Computed values

compound	case	functional	remark	result
amorphous SiCN:H dielectric whose H atomic fraction is 39% (represented by Si$_{36}$N$_{22}$C$_{28}$H$_{54}$)	reaction Si-C + H2 → Si-H + H-C of one molecule with one Si-C bond, single typical site, bond length 1.89 Å, target Si coordination: 1 N and 3 C, leaving C coordination: 4 Si, angles to the bond at C: 89°, 104°, 132°	r²SCAN+rVV10	the glass is a bond-switching model	zero-point energy correction to the pre-reaction complex energy (relative to the free gas and the empty glass) 0.11 eV; zero-point energy (ZPE) contribution to the transition state energy, referenced to the isolated molecule and the empty glass 0.10 eV; ZPE correction to ΔE$_{rxn}$ (relative to the separated gas molecule and glass) 0.28 eV
carbon-doped oxide (SiCOH) with two CH3 for every three Si (amorphous Si$_{27}$C$_{18}$O$_{45}$H$_{54}$ model)	reaction Si-CH3 + HBr → Si-Br + CH4 of one molecule with one Si-CH3 bond, one typical bond, r = 1.84 Å, θ(Si–C–X) = 110°/112°/112°, nearest neighbors of attacked Si: 3 O and 1 C, of leaving C: 3 H and 1 Si	r²SCAN+rVV10	the glass is a bond-switching model	zero-point energy correction to the pre-reaction complex energy (relative to the free gas and the empty glass) 0.04 eV; zero-point energy (ZPE) contribution to the transition state energy, referenced to the isolated molecule and the empty glass 0.07 eV; ZPE correction to the reaction energy (relative to the free gas and the empty glass, by-product removed to the gas phase) 0.08 eV
B/P co-doped amorphous silica (3 B and 2 P per 14 Si, Si$_{28}$B$_6$P$_4$O$_{75}$ supercell)	reaction Si-O + H2O → Si-OH + H-O of one molecule with one Si-O bond, single 1.62 Å bond picked for low TS energy, attacked Si 4-fold coordinated by O, leaving O 2-fold coordinated by Si, bond angle at that O 144°	r²SCAN+rVV10	the glass is a bond-switching model	zero-point energy correction to the pre-reaction complex energy (relative to the free gas and the empty glass) 0.07 eV; zero-point energy (ZPE) contribution to the transition state energy, referenced to the isolated molecule and the empty glass -0.02 eV; ZPE correction to ΔE$_{rxn}$ (relative to the separated gas molecule and glass) 0.10 eV
amorphous SiCN:H dielectric whose H atomic fraction is 21% (represented by Si$_{46}$N$_{32}$C$_{26}$H$_{28}$)	reaction Si-C + NH3 → Si-NH2 + H-C of one molecule with one Si-C bond, at one 1.92 Å bond picked for a low transition state, with the attacked Si bonded to 1 H, 1 N and 2 C, and the leaving C to 1 H and 3 Si at angles of 97°, 112° and 133° to the bond	r²SCAN+rVV10	the glass is a bond-switching model; this glass's gap and easiest reactions may be those of defects	zero-point energy correction to the pre-reaction complex energy (relative to the free gas and the empty glass) 0.16 eV; zero-point energy (ZPE) contribution to the transition state energy, referenced to the isolated molecule and the empty glass 0.12 eV; ZPE correction to ΔE$_{rxn}$ (relative to the separated gas molecule and glass) 0.11 eV